formula & space group & method & remark & result & observed \\
\hline
Ca3S2Se & P-6m2 & PET-OMat-S (machine-learned potential) & - & G_VRH 31.86 GPa; E_VRH 79.60 GPa; C11 94.37 GPa; C12 32.90 GPa; C13 26.63 GPa; C33 116.2 GPa & - \\
GeC3 & P-4m2 & PBEsol & - & G_VRH 234.7 GPa; E_VRH 545.0 GPa; C11 588.2 GPa; C12 38.93 GPa; C13 136.1 GPa; C33 625.6 GPa & - \\
Ga5N2Sb2As & C2 & MACE-MPA-0 (machine-learned potential) & - & G_VRH 25.15 GPa; E_VRH 65.95 GPa; maximum phonon frequency at Γ (simulation cell) 384.0 1/cm; ΔH_mix relative to Ga5N2As3 (C2) and Ga5N2Sb3 (C2) 9.533 meV per atom; Hill-averaged Poisson ratio 0.311; aggregate compressional wave velocity VP 3.991 km/s & - \\
Hf3Nb5C8 & Amm2 & PET-MAD-S 1.6 (machine-learned potential) & - & G_VRH 182.1 GPa; E_VRH 444.1 GPa; maximum phonon frequency at Γ (simulation cell) 659.2 1/cm; Hill-averaged Poisson ratio 0.220; aggregate compressional wave velocity VP 7.193 km/s; transverse wave speed cT in a polycrystalline solid 4.312 km/s & - \\
ZnSiO3 & Imm2 & PBE & - & G_VRH 90.06 GPa; E_VRH 234.0 GPa; Hill-averaged Poisson ratio 0.299 & - \\
Li2KAgF4 & I-4 & LDA & doubtful: it relaxed to a cell whose proportions differ from the given one's by over 8% & G_VRH 15.84 GPa; E_VRH 43.28 GPa; maximum phonon frequency at Γ (simulation cell) 526.1 1/cm; Hill-averaged Poisson ratio 0.366; aggregate compressional wave velocity VP 4.321 km/s; transverse wave speed cT in a polycrystalline solid 1.986 km/s & - \\
Zr6FeS2 & P-62m & MACE-MPA-0 (machine-learned potential) & - & G_VRH 53.70 GPa; E_VRH 144.1 GPa; C11 195.8 GPa; C12 111.6 GPa; C13 130.6 GPa; C33 239.5 GPa & - \\
RuRhAgAl & F-43m & PET-OMat-S (machine-learned potential) & - & G_VRH 49.66 GPa; E_VRH 136.1 GPa; C11 202.8 GPa; C12 161.4 GPa; C44 87.97 GPa; Hill-averaged Poisson ratio 0.370 & - \\
spinel Sc2MgS4 & - & PET-OMAD-S (machine-learned potential) & - & G_VRH 22.34 GPa; E_VRH 60.66 GPa; C11 89.84 GPa; C12 61.64 GPa; C44 30.42 GPa & - \\
Sr2InAl7 & C222 & PBEsol & - & G_VRH 28.36 GPa; E_VRH 72.64 GPa; Hill-averaged Poisson ratio 0.281 & - \\
HfTi2Si3O12 & P1 & MACE-MPA-0 (machine-learned potential) & - & G_VRH 19.33 GPa; E_VRH 45.64 GPa; maximum phonon frequency at Γ (simulation cell) 1052 1/cm; ΔH_mix relative to TiSiO4 (P2) and HfSiO4 (P2) 3.182 meV per atom; Hill-averaged Poisson ratio 0.180; aggregate compressional wave velocity VP 4.071 km/s & - \\
SnSi2GeO8 & Pmmm & rigid-ion Morse (force field) & - & G_VRH 126.0 GPa; E_VRH 327.7 GPa; maximum phonon frequency at Γ (simulation cell) 1007 1/cm & - \\
gamma-CuBr & - & PBEsol & - & G_VRH 12.29 GPa; E_VRH 34.29 GPa; C11 63.25 GPa; C12 50.05 GPa; C44 18.62 GPa; Hill-averaged Poisson ratio 0.395 & C11 = 43.5 GPa, C12 = 34.9 GPa, C44 = 14.7 GPa \\
A15 Nb3Pt & Pm-3n & r2SCAN+rVV10 & - & G_VRH 90.52 GPa; E_VRH 239.1 GPa; C11 413.0 GPa; C12 127.2 GPa; C44 66.10 GPa; Hill-averaged Poisson ratio 0.321 & - \\
antifluorite Mg2Ge & - & WC & - & G_VRH 45.78 GPa; E_VRH 107.6 GPa; C11 118.7 GPa; C12 23.41 GPa; C44 44.57 GPa; Hill-averaged Poisson ratio 0.175 & shear modulus = 46.8 GPa (Voigt average from measured stiffnesses), C11 = 117.9 GPa, C12 = 23 GPa (single crystal, 298 K, adiabatic), C44 = 47 GPa (single crystal, 298 K, adiabatic) \\
MoCrS2Se2 & P3m1 & PBE+D3(BJ) & - & G_VRH 31.12 GPa; E_VRH 78.31 GPa; C11 192.9 GPa; C12 49.03 GPa; C13 22.08 GPa & - \\